Calculated properties

amorphous InGaZnO4, O atom (bonded to 1 In, 1 Ga and 1 Zn; 3.39 Å from the defect) at an O vacancy holding one H (charge -1; as H on metal; the missing O was bonded to 3 In and 1 Ga; nearest metals Ga at 1.5 Å, Zn at 1.9 Å, Ga at 2.2 Å, Zn at 3.2 Å and Ga at 3.3 Å) by r2SCAN (remark: not checked against measurements; a learned potential made the glass; metals trap two of the electrons, and in HSE06 such forms are almost never as stable as charge +1; without the cell's charged background, about 0.2 eV higher per unit of positive charge; with the core hole its sign may differ) -> initial-state O 1s core-level shift (CLS) from the mean O binding energy in the defect-free film -0.23 eV, O 1s binding energy shift without final-state effects, relative to the same atom in the absence of the defect -0.09 eV